DFT results

| compound | symmetry | functional | result |
|---|---|---|---|
| Be₂SeS | P-4m2, tetragonal | PBE | mean atomic volume 16 Å^3/atom |
| Ca2TiSnO6 | R3 | PBEsol+U | largest normal-mode wavenumber at the simulation cell's Brillouin-zone center 637.9 cm⁻¹; alloy formation enthalpy from the R-3 parent compounds CaTiO₃ and CaSnO₃ 23.21 meV/atom |
| Zn₂MgAu₃ | P-3m1, trigonal | SevenNet-l3i5 (machine-learned potential) | mean atomic volume 17 Å^3/atom |
| In₂S₃ | R-3c, rhombohedral | PET-OMat-S (machine-learned potential) | C44 16.40 GPa; VRH Poisson's ratio 0.358; longitudinal sound velocity vl (polycrystalline) 4.583 km/s; polycrystalline transverse sound velocity 2.154 km/s; θD from the mean sound velocity 254.1 K |